BiBr3 (bismuth bromide) [R-3] by HSE06+BSE -> binding energy of the lowest direct exciton 0.725 eV, refractive index at 589 nm with excitons 2.529
AgH2PO4 [Fdd2] by HSE06+BSE -> binding energy of the lowest direct exciton 1.950 eV, refractive index at 589 nm with excitons 1.709
Ne [P63/mmc] by HSE06+BSE -> binding energy of the lowest direct exciton 3.982 eV, energy of the lowest bright exciton 10.69 eV, refractive index at 589 nm with excitons 1.160 [lab value: Ne (solid, Fm-3m): exciton binding energy = 4.1 eV (single crystal, n=1 Frenkel exciton)]
GeF4 (germanium tetrafluoride) [I-43m] by HSE06+BSE -> binding energy of the lowest direct exciton 3.853 eV, energy of the lowest bright exciton 5.318 eV, refractive index at 589 nm with excitons 1.396
BaN6 (barium azide) [P21/m] by HSE06+BSE -> binding energy of the lowest direct exciton 2.380 eV, refractive index at 589 nm with excitons 1.845
LuNbO4 (lutetium niobate) [I41/a], constrained to the LuBiO4 lattice by HSE06+BSE (remark: doubtful) -> binding energy of the lowest direct exciton 1.085 eV, energy of the lowest bright exciton 4.721 eV, refractive index at 589 nm with excitons 2.138
CF5NS2 [P-1], pressure: 6 GPa by HSE06+BSE -> binding energy of the lowest direct exciton 2.744 eV
alpha-CF4 [C2/c] by HSE06+BSE -> binding energy of the lowest direct exciton 3.401 eV, energy of the lowest bright exciton 9.595 eV, refractive index at 589 nm with excitons 1.340
HfCs2F4Br2 [C2/m] by HSE06+BSE -> binding energy of the lowest direct exciton 1.993 eV, energy of the lowest bright exciton 4.670 eV, refractive index at 589 nm with excitons 1.720
C2H5AsO2 [P1], pressure: 4 GPa by HSE06+BSE -> binding energy of the lowest direct exciton 2.325 eV, energy of the lowest bright exciton 4.513 eV, refractive index at 589 nm with excitons 1.989
CaN6 [Fddd] by HSE06+BSE -> binding energy of the lowest direct exciton 1.806 eV, refractive index at 589 nm with excitons 1.856
CaY2ZrO6 [R3], +2.25% shear strain between [0001] and [11-20] by HSE06+BSE -> binding energy of the lowest direct exciton 1.069 eV, energy of the lowest bright exciton 5.473 eV, refractive index at 589 nm with excitons 2.060